First-principles data

| Formula | Symmetry | Functional | Remark | E_f [eV per atom] |
|---|---|---|---|---|
| ordered Si₀.₂₅Ge₀.₇₅N | Pm, no. 6 | PBEsol | - | -0.26 |
| Fe₅Al₃ intermetallic | Im-3m, no. 229 | HSE06 | - | -0.12 |
| NiAu₃In₂ intermetallic | P-3m1, no. 164 | PET-OMat-S (machine-learned potential) | - | -0.06 |
| Ti₂Ag₂InGa intermetallic | P-6m2, no. 187 | OFR2 | doubtful: it includes the strain energy of another functional's geometry | -0.09 |
| ZrTiTa₂Mo₆ intermetallic | Amm2, no. 38 | HSE06 | doubtful: it includes the strain energy of another functional's geometry | 0.00 |
| MgLaCo₂P₂ (magnesium lanthanum cobalt phosphide) | P-3m1, no. 164 | r2SCAN | - | -0.76 |
| SrCaIr₂Si₂ (strontium calcium iridium silicide) | P4mm, no. 99 | rev-vdW-DF2 | - | -0.75 |
| CuGeNO | Pmc2₁, no. 26 | r²SCAN+D3(BJ)-ATM | - | -0.64 |
| Pb₃As₄ (lead arsenide) | P-43m, no. 215 | PET-OMAD-S (machine-learned potential) | - | 0.21 |
| SrCu₂SiTe₄ | I222, no. 23 | PBEsol | doubtful: it relaxed to a cell whose proportions differ from the given one's by over 8% | -0.38 |
| Ta₂NbC₂Si | I4mm, no. 107 | r²SCAN+SOC | doubtful: it includes the strain energy of another functional's geometry | -0.38 |
| ordered GaAs₀.₄Sb₀.₆ | R3m, no. 160 | MACE-MPA-0 (machine-learned potential) | - | -0.21 |